Simulation summary

formula, symmetry, case, functional, remark, binding energy to the dislocation in charge state +1 (positive = attractive) [eV]
Si, "Fd3̄m, No. 227", "interstitial Ag at the 30° Shockley partial, Burgers vector 1/6⟨112⟩, line along ⟨110⟩, glide plane (111), core structure: glide set, with its core atoms paired along the line, one defect per 15.4 Å of line", dielectric-dependent r2SCAN hybrid on r2SCAN geometries, the same calculation in r2SCAN missed its lab check, 1.33